Calculated properties

formula & case & theory & remark & oxygen-17 quadrupolar coupling C_Q [MHz] \\
\hline
amorphous InGaZnO4 of low density (5.24 g/cm³) & O atom (bonded to 1 In, 1 Ga and 1 Zn at 1.83 to 2.16 Å), defect-free, quenched sample 6 & r2SCAN with semicore states & such values missed their lab check; a learned potential made the glass & 5.04 \\